Simulation summary

Formula, Symmetry, System, Functional, Remark, Result
gallium nitride (GaN), -, "pair made of a Ga-site vacancy and a B-for-Ga substitution, net spin 1 μB at charge +2 and 0 μB at charge +1, in a metastable form at charge +1", DD-r2SCAN, the same atoms are lower as another defect; the spin is unsure; may be a broken-symmetry spin state; such values missed their lab check, "E(q = +2, Req of q = +1) − E(q = +2, Req of q = +2) 0.68 eV; Huang–Rhys factor S for relaxation in charge state +2 from the geometry of charge state +1 17; effective mode energy in charge state +2, one-dimensional +2/+1 configuration coordinate 34 meV; E(q = +1, Req of q = +2) − E(q = +1, Req of q = +1) 0.66 eV; Huang–Rhys factor S for relaxation in charge state +1 from the geometry of charge state +2 17; effective mode energy in charge state +1, one-dimensional +2/+1 configuration coordinate 34 meV"
indium gallium zinc oxide (InGaZnO₄), No. 10, "O interstitial, with its cations ordered, net spin 1 μB at charge -1 and 0 μB at charge -2", HSE06, one charge is never the lowest (negative U); such values missed their lab check, "E(q = -1, Req of q = -2) − E(q = -1, Req of q = -1) 1.25 eV; Huang–Rhys factor S for relaxation in charge state -1 from the geometry of charge state -2 43; effective mode energy in charge state -1, one-dimensional -1/-2 configuration coordinate 25 meV; E(q = -2, Req of q = -1) − E(q = -2, Req of q = -2) 1.78 eV; Huang–Rhys factor S for relaxation in charge state -2 from the geometry of charge state -1 57; effective mode energy in charge state -2, one-dimensional -1/-2 configuration coordinate 28 meV"